Calculated properties

Calculations on an O atom (bonded to 2 In and 2 Zn at 1.95 to 2.37 Å) in amorphous In-Ga-Zn-O (In:Ga:Zn = 1:2:1) (quenched, defect-free, sample ID 8) with HSE06 on r²SCAN geometries (remark: such values missed their lab check; a learned potential made the glass) yield a ¹⁷O quadrupole coupling constant (C_Q) of 4.30 MHz. Calculations on [VO(C₆H₆O₇)(OH)(H₂O)] dissolved in water (distorted octahedral, singlet, ligand bound by 1 alcohol O and 2 carboxyl O, protonated at carboxyl O ×2; ligand, in any protonation state: citrate) with ωB97M-V/SMD//B3LYP-D4 with no outer waters yield a HOMO energy of -10.221 eV, a LUMO eigenvalue (state may have diffuse character) of -0.941 eV, a solvation energy from a continuum solvent model of -193.4 kJ mol⁻¹ and a total dipole μ_tot of 15.31 D. With r2SCAN, we obtain for an O atom (neighbours In at 2.08 Å (which has 5 O), In at 2.12 Å (3 O), In at 2.15 Å (6 O); 2.79 Å from the defect) at an O vacancy (charge 0; the missing O was bonded to 3 In; nearest metals In at 1.8 Å, In at 2.0 Å, In at 2.6 Å, In at 3.5 Å and In at 3.8 Å) in amorphous In2O3 (remark: such values missed their lab check; a learned potential made the glass; the structure isn't a minimum in HSE06) a ¹⁷O quadrupole coupling constant (C_Q) of 4.90 MHz and a quadrupole asymmetry parameter η of 0.29. With r²SCAN+rVV10, we obtain for the reaction O-H* + Ga(NMe2)3 → O-Ga(NMe2)2* + HNMe2 (first ligand exchange) on hydroxylated α-Al₂O₃(0001) with 15.3 bridging OH per nm² (computational cell spanning 1.37 nm^2) an ε_HOMO of the starting slab relative to the vacuum level of -5.57 eV, an E_LUMO − E_vac of the slab before reaction of -0.61 eV and a change in outward electric dipole moment per cell on forming the activated complex from the unreacted surface of -0.14 e Å. With HSE06 on r²SCAN geometries, we obtain for AlAs in No. 216 ([100] tensile test at a constant confining pressure of 4 GPa, other stresses relaxed, stress and strain measured from the hydrostatically compressed state) (remark: past the first instability in r2SCAN; on a coarse k-mesh that may miss the band edges) an Eg at σ_max(r2SCAN) of 0.00 eV. With r²SCAN+rVV10, we obtain for polar orthorhombic ZrO₂ with Ce substituting for 12.5% of the cations (film orientation (111), biaxial strain +2%, one Zr₂₈Ce₄O₆₄ SQS, switching path: uniform, polar ↔ spacer layer swap) a cell volume per cation at the saddle point of 35.54 Å^3 and a calculated band gap Eg (at the transition state) of 2.4 eV. Calculations on a Zn–Cl defect pair (Zn_Ga–Cl_O) in β-Ga₂O₃ (charge +1, spin 1/2, on the Ga site with 4 O at a mean 1.84 Å and the O site with 3 Ga at a mean 1.91 Å, about C1 symmetry, nucleus: O with 2 Ga at 1.90 to 2.01 Å and 1 Zn at 1.93 Å, with the most spin) with r²SCAN on HSE06 geometries yield an oxygen-17 quadrupole coupling constant (QCC) of -6.35 MHz and a Voronoi spin population of the atom of 0.560 electrons. Calculations on a Ga atom (neighbours O at 1.79, 1.86, 1.87 and 1.89 Å; nearest metal Ga at 2.91 Å) in amorphous In-Ga-Zn-O (In:Ga:Zn = 4:1:1) (quenched, defect-free, sample ID 6) with LAK ΔSCF on r²SCAN geometries (remark: not checked against measurements; a learned potential made the glass) yield an EB(Ga 2p) − ⟨EB(Ga 2p, defect-free film)⟩ of 0.15 eV. Calculations on the gas-phase dissociative ionization e⁻ + Y(NMe2)2(OH) → Y(NMe2)(OH)⁺ + NMe2 + 2 e⁻ with CCSD(T)//ωB97X-D3(BJ) (remark: not checked against measurements) yield a thermochemical threshold Eth(0 K) of 8.97 eV. With rev-vdW-DF2 with spin-orbit coupling, we obtain for bilayer In₂S₃ in the α-In₂Se₃ structure with oppositely polarized layers (tetrahedral sides inward, AcBbA BcCaB stacking) (8 GPa out-of-plane compression, bottom-to-top site notation, anions capitalized) (remark: not checked against measurements; a layer's own planes slip at some shifts, so it may keep its form only by symmetry) a calculated band gap Eg of 1.0 eV. Calculations on Mg on Si's site next to Sn on Si's site in α-quartz SiO2 in P3221 (charge -1, spin 1/2, about C1 symmetry, nucleus: O with 2 Si at 1.61 to 1.63 Å, 4.64 Å from the atom with the most spin) with HSE06 (remark: HSE06, which gave the structure, may spread the hole too far) yield a ¹⁷O A-tensor eigenvalue of smallest magnitude of 2.18 MHz, an intermediate-magnitude principal value of the ¹⁷O hyperfine tensor of 2.27 MHz, a largest-magnitude principal value of the ¹⁷O hyperfine tensor of -8.73 MHz and a core-polarization contribution to the ¹⁷O isotropic hyperfine coupling constant of 2.91 MHz. With RPBE on r²SCAN+rVV10 geometries, we obtain for a metal-ferroelectric-metal stack of (001)-oriented P4mm PbZr₀.₅Ti₀.₅O₃ and Au(001) electrodes at zero bias (16 cation planes thick, ending in (Zr,Ti)O2 below and PbO above, ordered alloy, fcc Au strained to fit the film, abrupt single-domain model, polarized away from the top interface) (remark: not checked against measurements; sensitive to the k-mesh) a normal component of the electric field within the film (negative if directed against the polarisation) of -5.0 MV/cm. With r²SCAN ΔSCF on r²SCAN+rVV10 geometries, we obtain for a surface O atom (bonded to 2 H and Al; donating an H bond to Cl, donating an H bond to O; level with the adsorbate-free surface's top heavy atom) beside intact adsorbed SiCl4 on AlN(0001) with 75% OH and 25% H₂O on the top-layer Al sites (coverage = 1.00/nm2) (remark: its lab check passed, but had no case like this; the slab has an unscreened polarization field; the surface is metastable, as it has a lower form; partly dissociated, with a bond stretched by over 18%; the slab's own field lowers the top's lines by roughly 0.55 eV against the substrate's; a bond of the surface opens) an O 1s BE (vs. E_vac of the adsorbate-free surface, one-point calibration to experiment) of 537.90 eV. With BEEF-vdW on rescaled rev-vdW-DF2 geometries, we obtain for F out-diffusion at the Ni/Si-terminated NiSi(111) surface (lattice setting b < a < c, most weakly held atom of the F overlayer at 5.2 × 10¹⁴ atoms/cm² (4 per cell), the remaining atoms left on the surface, initial state the most stable site at depth 2.15–4.3 Å, final state the most stable site at depth ≤ 2.15 Å) (remark: not checked against measurements) an overall activation energy (no ZPE) of 0.84 eV. With r²SCAN+rVV10, we obtain for the band of the wag of GeH2 bonded to Ge (one mode per cell) at the reacting site after the step Ge2H6(g) → Ge2H5* + H* (at neighbouring atoms of two dimers in one row (bare Si and bare Ge)) on clean Si(001)-2×1 (2.4 nm² cell) (remark: not checked against measurements; the product may have lower forms) an IR intensity per cell with the field normal to the surface of 18 km/mol. With r2SCAN, we obtain for an O atom (bonded to 4 In; 3.79 Å from the defect) at interstitial H (charge +1; as a hydroxyl; nearest metals In at 2.6 Å, In at 2.7 Å, In at 2.8 Å, In at 2.9 Å and In at 3.0 Å) in a-In-Zn-O (cation ratio In:Zn = 5:1) (remark: such values missed their lab check; a learned potential made the glass) a ¹⁷O quadrupole coupling constant (C_Q) of -3.28 MHz and a quadrupole asymmetry parameter η of 0.81.